DFT results

Compound & Space group & Theory & Result \\
\hline
orthorhombic GeO$_6$Ti$_2$ & Ibam, #72 & r2SCAN & V/N 17 Å³ per atom \\
tetragonal AsLaO$_4$ & I4$_1$/amd, #141 & r2SCAN & V/N 15 Å³ per atom \\
monoclinic Ba$_4$Bi$_5$Sn$_2$(001) slab & P2/m, #10 & r2SCAN+rVV10 & work function 3.6 eV \\
orthorhombic Ag$_{11}$Sr$_3$ & Immm, #71 & r2SCAN & D$_{calc}$ 7.58 g/cc; E$_{hull}$ (compound itself excluded from the hull) 22 meV atom⁻¹; cohesive energy 2.83 eV atom⁻¹; density of states at the Fermi level 0.30 per eV per atom \\